| Compound | Symmetry | Method | Result |
|---|---|---|---|
| Ba2Zn2GeSi | No. 99 | r2SCAN | shear modulus μ 24.6 GPa; modulus of elasticity 59.5 GPa; Poisson's coefficient ν 0.21; density 5.37 g/cm³; bulk modulus −V(∂P/∂V) 33.1 GPa; universal anisotropy factor A_U 0.77 |
| Ba2Sr3Ca3 | R32 | r2SCAN | volume per atom 55.6 Å³ per atom |